formula, symmetry, case, functional, ionization potential [eV]
Ge2PtSe2Te2, C2/m, "isolated sheet, layer number N = 1", HSE06+D3, 5.91